Computed values

r2SCAN gives NaBiSnS4 (space group P4122) (metal: Na) a reduction potential vs. Na of 2.12 V, a gravimetric sodium storage capacity in the initial reduction step of 37 mAh/g, a Vox vs. Na of 2.45 V and a first-step Na extraction capacity of 56 mAh/g.
r2SCAN predicts that Na2CdO2 (space group Pbcn) (metal: Na) has a reduction potential vs. Na of 0.79 V, a gravimetric sodium storage capacity in the initial reduction step of 141 mAh/g, a Vox vs. Na of 1.80 V and a first-step Na extraction capacity of 70 mAh/g.